Neutral Ni$_\text{Al}$ (site 4 of 6) in AgAl$_{6}$NiTi$_{4}$ (Imm2, no. 44) (24-atom host supercell, chemical potentials taken from the elemental phases) was studied in GGA-PBEsol, where its energy of formation equals 0.28 eV.
Within HSE, CuF$_{6}$NiSr (C2, no. 5) is found to have a computed energy gap between occupied and unoccupied states of 4.396 eV and a largest atomic spin magnetic moment of 1.791 μ_B.
PbSnTe$_{2}$(11$\bar{2}$0) (R3m, no. 160) (film 6.6 angstroms in thickness) was studied in vdW-DF2, where its computed lowest direct bandgap equals 0.705 eV.
Within TASK, a (0001) film of Au2Ag3 (about 12 Å thick ({111} on the underlying cubic axes), with Li for the outermost Ag) is found to have an electronic density of states near the Fermi level (within about 0.2 eV) of 0.320 states/eV per atom.
A neutral molybdenum vacancy defect (Vac_Mo) in MoNbTaP3 (Cm, monoclinic) (relative to the pure elements, supercell of 36 atoms) was studied in OFR2 (remark: doubtful: it includes the strain energy of another functional's geometry), where its energy of formation equals 2.95 eV.
Within HSE, HgSeTe$_{4}$Zn$_{4}$(010) (Cm, no. 8) (film 4.3 angstroms in thickness) is found to have a computed lowest direct bandgap of 2.923 eV.
Within GGA-PBEsol, ErSF (P4/nmm) (remark: not the ground state) is found to have an electronic density of states near the Fermi level (within about 0.2 eV) of 2.073 states/eV per atom, a spin polarization P close to the Fermi level of -93.52 % and a largest atomic spin magnetic moment of 2.734 μ_B.
Within WC, the (101) surface of AuAlS2 (P42/m) (4.2 Å film) is found to have an ionization potential of 5.42 eV.
A (101)-oriented surface of FeIn$_{2}$Se$_{4}$ (iron diindium tetraselenide) (I$\bar{4}$2m, no. 121) (film 15.4 angstroms in thickness) was studied in DFT-LDA, where its magnetic moment per atom equals 0.57 Bohr magnetons per atom.
Within PET-OMAD-S (machine-learned potential), CuPd$_{2}$Pt(001) (Cmcm, no. 63) (film 7.6 angstroms in thickness) is found to have a surface energy per unit area of 1.84 J m⁻².
Within GGA-PBEsol, NbMo6 (R-3m) is found to have an atomic volume of 15.6 Å³/atom.
C$_{8}$MgSr$_{3}$ (Cm, no. 8) was studied in GGA-PBEsol (remark: doubtful), where its hole effective mass (harmonic mean over directions) equals 6.749 m₀.